Computed values

Compound & Symmetry & Method & Result \\
\hline
tetragonal Ga2GeS & I-42d & DFT (r2SCAN) & elastic constant C11 97.5 GPa; elastic constant C12 51.1 GPa; elastic constant C13 45.3 GPa; elastic constant C33 103 GPa; elastic constant C44 48.6 GPa; elastic constant C66 53.4 GPa \\
triclinic C24H24I2S2Si2 & P-1 & r2SCAN+rVV10 & elastic constant C44 6.9 GPa; elastic constant C55 2.6 GPa; elastic constant C66 7.3 GPa; elastic constant C14 0.4 GPa; elastic constant C15 1.2 GPa; elastic constant C16 -2.1 GPa \\
tetragonal YMo2Al4 & I4/mmm & DFT (r2SCAN) & elastic constant C11 253 GPa; elastic constant C12 102 GPa; elastic constant C13 58.8 GPa; elastic constant C33 321 GPa; elastic constant C44 79.6 GPa; elastic constant C66 114 GPa \\
La3Co2Ge7 & Cmmm & DFT (r2SCAN) & elastic constant C11 159 GPa; elastic constant C12 51.3 GPa; elastic constant C13 54.8 GPa; elastic constant C22 175 GPa; elastic constant C23 50.9 GPa; elastic constant C33 160 GPa \\
C6H10CoO6 & C2/c & r2SCAN+U+rVV10 & elastic constant C11 65.6 GPa; elastic constant C12 23.7 GPa; elastic constant C13 41.3 GPa; elastic constant C22 37.8 GPa; elastic constant C23 29.1 GPa; elastic constant C33 70.0 GPa \\
tetragonal CaMgAgSn2 & I-4m2 & DFT (r2SCAN) & elastic constant C11 77.9 GPa; elastic constant C12 34.3 GPa; elastic constant C13 33.1 GPa; elastic constant C33 110 GPa; elastic constant C44 25.2 GPa; elastic constant C66 14.4 GPa \\
tetragonal Nb5Pd4Pt & P4/mmm & DFT (r2SCAN) & elastic constant C11 381 GPa; elastic constant C12 98.9 GPa; elastic constant C13 154 GPa; elastic constant C33 341 GPa; elastic constant C44 122 GPa; elastic constant C66 24.9 GPa \\
monoclinic C13H14Cl2N2Zn & P2_1/m & r2SCAN+rVV10 & elastic constant C11 13.0 GPa; elastic constant C12 11.5 GPa; elastic constant C13 9.6 GPa; elastic constant C22 26.7 GPa; elastic constant C23 7.8 GPa; elastic constant C33 18.6 GPa \\
Sr2ZnGa & P21/m & DFT (r2SCAN) & elastic constant C11 44.0 GPa; elastic constant C12 14.2 GPa; elastic constant C13 22.0 GPa; elastic constant C22 70.2 GPa; elastic constant C23 22.8 GPa; elastic constant C33 39.0 GPa \\
tetragonal VMo4Si3 & I4/mcm & DFT (r2SCAN) & elastic constant C11 445 GPa; elastic constant C12 179 GPa; elastic constant C13 148 GPa; elastic constant C33 416 GPa; elastic constant C44 125 GPa; elastic constant C66 142 GPa \\
tetragonal Sc3Ru2 & I4/mmm & DFT (r2SCAN) & elastic constant C11 232 GPa; elastic constant C12 60.7 GPa; elastic constant C13 63.9 GPa; elastic constant C33 123 GPa; elastic constant C44 40.9 GPa; elastic constant C66 39.8 GPa \\
orthorhombic Mn2Ni3Rh3 & Pmmm & DFT (r2SCAN) & elastic constant C44 133 GPa; elastic constant C55 137 GPa; elastic constant C66 126 GPa \\